amorphous SiO₂ with a methylated surface, used as a model of SiOCH, having 2.8 Si-CH₃ and 1.4 OH per square nanometer, TiBr4 adsorbed, lateral cell area: 1.45 nm²
functional: r²SCAN+rVV10
remark: not checked against measurements; one patch of a glass that a learned potential made; the slab may have a lower form
E_ads of the molecule (negative = bound): -0.57 eV

a-InGaZnO₄ (low density, 5.53 g/cc), O atom (bonded to 2 Ga; 3.32 Å from the defect) at interstitial H (charge -1; as a hydroxyl; nearest metals Zn at 2.4 Å, Zn at 2.6 Å, In at 2.8 Å, Zn at 3.2 Å and In at 3.3 Å)
functional: DFT-r2SCAN
remark: not checked against measurements; a learned potential made the glass; metals trap two of the electrons, and in HSE06 such forms are almost never as stable as charge +1; without the cell's charged background, about 0.2 eV higher per unit of positive charge; with the core hole its sign may differ
initial-state O 1s core-level shift (CLS) from the mean O binding energy in the defect-free film: -0.66 eV
initial-state contribution to the O 1s binding energy shift, referenced to the same atom with no defect present: 0.08 eV

homogeneous gas reaction in which PtCl₂(CO)₂ oxidatively adds HI to afford PtHCl₂I(CO)₂
functional: ωB97M-V//ωB97X-D3(BJ)
remark: this method missed its lab check on activation energies
ΔH‡ (298 K, singlet path, vs. separated reactants): 110.7 kJ/mol

the reaction AlH(N(CH3)2)* → Al(N(CH3)2)* + H* on Al/Rh-terminated RhAl(110)
functional: harmonic transition-state theory on RPBE//rev-vdW-DF2
log10(kf/s⁻¹) at 200 °C: 13.0
log10(kf/s⁻¹) at 300 °C: 13.0
log10(kf/s⁻¹) at 400 °C: 13.1
log10 of the backward rate constant in site⁻¹ s⁻¹ at 300 °C and unit coverages: 12.3

clean (110) surface of molybdenum, C atom (in C5H15N2Si; bonded to 3 H and N; C-N 1.47 Å; one of 2 alike) of reacted SiMe2(NMe2)2 (split into C5H15N2Si (on Mo) and CH3 (on Mo)), adsorbed at an areal density of 0.89/nm²
functional: r²SCAN ΔSCF on r²SCAN+rVV10 geometries
remark: not checked against measurements; other products may be lower
EB(C 1s) + Φ(adsorbate-free surface) − EB(C 1s, C bonded to 3 H and N in SiMe2(NMe2)2 gas): -0.68 eV
initial-state part of the C 1s shift (relative to C bonded to 3 H and N in gaseous SiMe2(NMe2)2, after adding the adsorbate-free surface's work function): 1.74 eV
final-state (screening) part of the C 1s shift (relative to C bonded to 3 H and N in gaseous SiMe2(NMe2)2, after adding the adsorbate-free surface's work function): -2.42 eV

gaseous ReO2, name: rhenium dioxide
functional: B2GP-PLYP-D3(BJ)//ωB97X-D3(BJ)
remark: spin-contaminated
vertical ionization energy: 9.82 eV

zinc-blende ZnSe [F-43m], interstitial Cu, in the growth that favours it most, with chemical potentials relative to the elements of 0 eV for Cu
functional: r²SCAN with HSE06 band edges + a hydrogenic model with r²SCAN's band mass
remark: a lower state may be missing; not checked against measurements
formation energy E_f of the defect with charge 0 for a Fermi level at the top of the valence band: 2.52 eV

solid Ru(C5H4SiMe3)2 (C5H4SiMe3 has SMILES C[Si](C)(C)c1cc[cH-]c1), molecular crystal, space group P21/c, Z = 2 in the primitive cell, hypothetical structure based on the Fe analogue
functional: r²SCAN-D4//rev-vdW-DF2
remark: the same calculation in rev-vdW-DF2 missed its lab check on differences between like compounds
vibrationless sublimation energy Δ_subE at 0 K: 111.7 kJ/mol
ΔH_sub(298 K) estimated as ΔE_static − 2RT: 106.7 kJ/mol
D4 term of the sublimation energy excluding zero-point and thermal effects: 80.1 kJ/mol

amorphous HfO₂ film surface with an areal OH density of 6.7/nm², reaction O-H* + HfCl4 → O-HfCl3* + HCl at a full inhibitor layer of trimethoxy(propyl)silane (bound by Si(nPr)(OMe)3 + H* → SiC5H13O2* + CH4O; 2.5 per nm²), less one molecule per cell,, 1.19 nm² supercell, gas pressure 10 Pa
functional: transition-state theory on r²SCAN+rVV10
remark: not checked against measurements; one patch of a glass that a learned potential made; with estimated vibrations
lg(k_des/s⁻¹) for gaseous product desorption, T = 250 °C: 11.0
log10 γ (γ = reaction probability per collision) at 250 °C: 0.0

single gas-phase pair of neutral Ar and As atoms, lowest state identified, negative values mean the arsenic end is negative
functional: scalar-relativistic r²SCAN
μ(R = 0.5 Å): -1.07 D
μ(R = 0.6 Å): -1.72 D
μ(R = 0.7 Å): -1.81 D
μ(R = 0.8 Å): -1.90 D
μ(R = 0.9 Å): -3.22 D
μ(R = 1 Å): -3.45 D

hexagonal TiB₂ (titanium diboride) [P6/mmm, hexagonal], slip by 1/3[11-20] on (0001), d = 1.61 Å between the atomic planes on either side of the cut
functional: DFT-r2SCAN
remark: not checked against measurements
unstable stacking-fault energy, relaxed only along the normal: 3774 mJ/m²
position of the unstable stacking fault as a fraction of the slip vector (normal relaxation only): 0.5
τ_max (relaxed only along the normal): 44.35 GPa

single gas-phase pair of neutral Si and La atoms, zero of energy at infinitely separated atoms, lowest electronic state obtained
functional: scalar-relativistic PBE0
remark: not checked against measurements
pair potential V(r) at r = 0.6 Å: 822.6 eV
pair potential V(r) at r = 0.7 Å: 494.2 eV
pair potential V(r) at r = 0.8 Å: 311.7 eV
pair potential V(r) at r = 0.9 Å: 209.1 eV
pair potential V(r) at r = 1 Å: 146.5 eV
pair potential V(r) at r = 1.1 Å: 102.2 eV